dissociative electron capture by gaseous CHClBr to give CHBr + Cl⁻ by ωB97M-V//ωB97X-D3(BJ) (remark: not checked against measurements; a ground state's spin is unsure) → thermodynamic threshold (T = 0 K) 0.07 eV
the gas-phase dissociative ionization e⁻ + AlMe(acac) → AlMe⁺ + acac + 2 e⁻, acac: acetylacetonato by B2GP-PLYP-D3(BJ)//ωB97X-D3(BJ) (remark: not checked against measurements) → thermodynamic threshold (T = 0 K) 11.85 eV
dissociative electron capture by gaseous CuCl(NH2) to form the CuCl⁻ anion and neutral NH2 by r²SCAN-D4//ωB97X-D3(BJ) (remark: not checked against measurements; the double hybrid and the other functionals disagree) → thermodynamic threshold (T = 0 K) 1.25 eV
NO⁻ formation from gaseous Ir(CO)(NO) by electron-induced ion-pair dissociation, leaving Ir(CO)⁺ by CCSD(T)//ωB97X-D3(BJ) (remark: not checked against measurements; some of this molecule's thresholds have a large triples correction) → thermodynamic threshold (T = 0 K) 11.28 eV